{"compound": "monoclinic N2SI2", "space_group": "P21/c, monoclinic", "system": "atomically thin sheet, 1L", "method": "MS1", "E_vac − E_CBM [eV]": 3.8}
{"compound": "tetragonal MoAl4", "space_group": "I4/m, tetragonal", "system": "(001)-oriented surface, 10.5 Å thick", "method": "DFT (PBEsol)", "near-Fermi-level density of states (DOS, window half-width ≈ 0.2 eV) [states/eV per atom]": 0.496}
{"compound": "tetragonal Rb2K2OBr2", "space_group": "I4/mmm, tetragonal", "method": "DFT-LDA", "lowest Γ-point phonon frequency excluding acoustic modes (imaginary reported as negative) [cm⁻¹]": 43.81}
{"compound": "A15 Cr3Si", "system": "Ge on the Cr site, 1 out of 24", "method": "HSE06 hybrid DFT", "ΔE_sub [eV]": 1.1}
{"compound": "B19 MoRh", "system": "(001)-oriented surface, 9.6 Å thick", "method": "DFT (PBEsol)", "work function Φ [eV]": 5.0}
{"compound": "monoclinic PtI3", "space_group": "C2/c, monoclinic", "method": "HSE06 hybrid DFT", "calculated width of the largest electronic gap close to EF [eV]": 1.041, "calculated electronic gap between occupied and empty levels [eV]": 1.041}
{"compound": "tetragonal Ag2HgGeTe4", "space_group": "I-42m, tetragonal", "method": "HSE06 hybrid DFT", "calculated minimum vertical band gap [eV]": 0.211}
{"compound": "monoclinic AgCrTiS4", "space_group": "P2, monoclinic", "system": "neutral Cr-on-Ti antisite defect (site 1 of 2), cell size N_atoms = 28", "method": "r2SCAN meta-GGA", "average displacement of first-nearest-neighbor atoms away from the defect site [Å]": -0.025, "max. displacement of host atoms [Å]": 0.099}
{"compound": "HfZrAsP", "space_group": "R3m", "system": "(11-20) surface, 3.7 Å film", "method": "r2SCAN meta-GGA", "surface formation energy [J m-2]": 1.5}
{"compound": "VMo2CrO6", "space_group": "R3", "system": "W substituting for Cr, 1 in 4", "method": "DFT (PBEsol)", "remark": "doubtful", "total magnetic moment per cell [Bohr magnetons]": 0.177, "max. atomic spin moment ms [Bohr magnetons]": 0.072}
{"compound": "orthorhombic Ni5CuGe2", "space_group": "Pbam, orthorhombic", "method": "r²SCAN+SOC", "near-Fermi-level density of states (DOS, window half-width ≈ 0.4 eV) [states/eV per atom]": 0.494}
{"compound": "orthorhombic Cu2MnZrS4", "space_group": "Fmm2, orthorhombic", "system": "neutral Cu-on-Zr antisite defect, cell size N_atoms = 32", "method": "HSE06 hybrid DFT", "remark": "doubtful", "max. atomic spin moment ms [Bohr magnetons]": 4.363}
{"compound": "trigonal Mg2SiO4", "space_group": "P-3m1, trigonal", "system": "Ru on the Mg site (site 1 of 2), 1 out of 8", "measured": "undoped Mg2SiO4 (forsterite, Pnma): optical gap 7.5 eV (single crystal, onset of absorption, possibly excitonic, band gap may be higher, optical transmission)", "method": "r2SCAN meta-GGA", "remark": "doubtful", "calculated width of the largest electronic gap close to EF [eV]": 2.875}
{"compound": "triclinic AlGa2Se3", "space_group": "P-1, triclinic", "method": "HSE06+D3(BJ)", "ΔEf [eV per atom]": -0.7}
{"compound": "monoclinic Ca2Ge3O8", "space_group": "C2/m, monoclinic", "system": "(110)-oriented surface, 15.4 Å thick", "method": "HSE06 hybrid DFT", "surface formation energy [J m-2]": 0.9}
{"compound": "rhombohedral FeRh4Si2", "space_group": "R-3m, rhombohedral", "method": "r2SCAN meta-GGA", "net magnetization [μ_B/atom]": 0.6}
{"compound": "orthorhombic Ti3MoIr", "space_group": "Cmcm, orthorhombic", "system": "(001)-oriented surface, 6.6 Å thick", "method": "PET-OMat-S (machine-learned potential)", "surface formation energy [J m-2]": 2.2}
{"compound": "cubic K4Ba4Hg4Bi3Sb", "space_group": "P-43m, cubic", "method": "HSE06 hybrid DFT", "volume per atom [Å³ per atom]": 37}
{"compound": "L12 TiAl3", "method": "TM", "near-Fermi-level density of states (DOS, window half-width ≈ 0.4 eV) [states/eV per atom]": 0.542}
{"compound": "tetragonal Nb2MoSi2", "space_group": "P4/mbm, tetragonal", "system": "Cr on the Mo site, 1 out of 6", "method": "HSE06 hybrid DFT", "remark": "doubtful", "total magnetic moment per cell [Bohr magnetons]": 2.258}
{"compound": "hexagonal DyCd2", "space_group": "P6/mmm, hexagonal", "method": "r2SCAN meta-GGA", "net magnetization [μ_B/atom]": 1.6}
{"compound": "monoclinic Cu2RhSe4", "space_group": "P2/m, monoclinic", "system": "(001)-oriented surface, 11.4 Å thick", "method": "r2SCAN meta-GGA", "mean nearest-neighbour distance [Å]": 2.344, "distance between the top and bottom atomic planes of the slab [Å]": 9.071, "minimum nearest-neighbour distance [Å]": 2.268}
{"compound": "hexagonal IrZnIn2", "space_group": "P63/mmc, hexagonal", "method": "DFT (PBEsol)", "bulk modulus B0 [GPa]": 129}
{"compound": "Au4Cu4Sn", "space_group": "I4/m", "system": "(001) surface, 6.5 Å film", "method": "r2SCAN meta-GGA", "remark": "doubtful: it includes the strain energy of another functional's geometry", "surface formation energy [J m-2]": 1.0}